Computed values

compound	space group	case	method	remark	result
cubic BN	F-43m, #216	Ni-on-B substitution (NiB), charge +1, spin 1, about Cs symmetry, nucleus: Ni with 4 N at 1.77 Å, part of the defect and with the most spin	PBEsol on HSE06 geometries	transition-metal guests' couplings missed their lab check; the orbital term is left out, and may be large	b(⁶¹Ni) (A∥ = a$_{iso}$ + 2b) 26.5 MHz
alpha-Al$_{2}$O$_{3}$	-	defect pair of an O-site vacancy and a Ga-on-Al substitution (VO–GaAl), minimum-energy configuration at every charge state	r2SCAN meta-GGA	not checked against measurements	V$_{rel}$ (q = 0) 1.3 Å3; slope of the defect formation energy versus biaxial strain in the (001) plane (tensile positive) for charge state 0 -23 meV/%; minimum ∂E$_{form}$/∂ε over orientations, uniaxial tension along [100] with lateral relaxation, charge state 0 -53 meV/%; highest slope of formation energy vs. tensile strain among defect orientations, uniaxial stress along [100], charge 0 32 meV/%
amorphous oxide of In and Zn in the atomic ratio 2:1	-	O atom (bonded to 4 In; 3.63 Å from the defect) at an O vacancy (charge 0; the missing O was bonded to 4 In; nearest metals In at 1.4 Å, In at 2.0 Å, In at 2.4 Å, In at 2.8 Å and Zn at 3.7 Å)	r2SCAN meta-GGA	such values missed their lab check; a learned potential made the glass	¹⁷O C_Q 2.24 MHz; asymmetry parameter of the nuclear quadrupole interaction 0.52
interstitial O in amorphous In2O3	-	at a site where it rests at charge 0 as a peroxide ion, with O bonded to In at 2.17 Å, In at 2.46 Å, In at 2.46 Å, and O bonded to In at 2.12 Å, In at 2.22 Å, Fermi level at the conduction band minimum, against ½O2	HSE06 hybrid DFT	a learned potential made the glass; not checked against measurements, and a related check on crystals missed; one site in one model; may include the glass's own relaxation	formation energy at charge -2 -0.53 eV
Si(110):H (1 H per top Si)	-	etch step (*Si)(*SiH)2Si(CH3) + H2O(g) → (*Si)(*SiH)Si(CH3)(OH) + *SiH2 (H2O breaking the Si-Si chain bond), simulation cell of 1.25 nm²	r2SCAN+rVV10	not checked against measurements	E$_{ads}$ = E(surface + reactant) − E(surface) − E(reactant) -0.18 eV; ΔE$_{rxn}$ from isolated reactants to product 0.68 eV
perovskite BaTiO3 with 3 Y for Ba and 3 Al for Ti in 8 formula units	-	one quasi-random cell, stress-free, space group P1	GGA-PBEsol	not checked against measurements	highest optical phonon frequency at q = 0 (40-atom cell, no non-analytical correction) 802 cm-1
cubic RuTi	Pm-3m, #221	Mn dissolved, chemical potentials bounded by the elemental phases or spontaneous vacancy formation, competing compounds not considered	optB86b-vdW on r2SCAN geometries	the same calculation in r2SCAN missed its lab check; this route is in doubt	equilibrium activation energy for diffusion by the Ru vacancy mechanism, relative to its most stable site (Ru-rich limit) 7.32 eV; Q (V_Ru mechanism, equilibrium, Ti-rich, from the most stable site) 5.22 eV
bare Ir(111)	-	O atom (in CO; bonded to C) of the adsorbed product of the step Ni(CO)4 → Ni(CO)3* + CO*, coverage 0.98 per nm²	r2SCAN+rVV10	the product may have lower forms	O-C bond distance 1.15 angstrom; vertical distance above the highest heavy atom of the adsorbate-free surface 3.2 angstrom